Compound	Space group	Functional	Result
Au2Cu2In3Sn	P3m1	MACE-MPA-0 (machine-learned potential)	polycrystalline shear modulus in the Voigt-Reuss-Hill approximation 17.02 GPa; E_Hill 47.06 GPa; highest zone-center phonon frequency of the computed cell 184.3 cm⁻¹
SiGe7	P-43m, #215	MACE-MPA-0 (machine-learned potential)	polycrystalline shear modulus in the Voigt-Reuss-Hill approximation 43.22 GPa; E_Hill 108.8 GPa; alloy formation energy referenced to the Fd-3m phases of silicon and germanium 3.932 meV/atom; VRH Poisson's ratio 0.259; estimated Vickers hardness (empirical correlation) 6.527 GPa; polycrystalline longitudinal sound velocity 5.225 km/s
Sr2AgO4	I4/mmm	SevenNet-l3i5 (machine-learned potential)	polycrystalline shear modulus in the Voigt-Reuss-Hill approximation 43.42 GPa; E_Hill 113.8 GPa; C11 166.0 GPa; C12 64.01 GPa; C13 56.98 GPa; C33 216.1 GPa
CuGaSSe	Cc, #9	SevenNet-l3i5 (machine-learned potential)	polycrystalline shear modulus in the Voigt-Reuss-Hill approximation 25.59 GPa; E_Hill 68.06 GPa; VRH Poisson's ratio 0.330; polycrystalline longitudinal sound velocity 4.546 km/s; polycrystalline shear wave velocity 2.291 km/s; Debye characteristic temperature from elastic data 278.1 K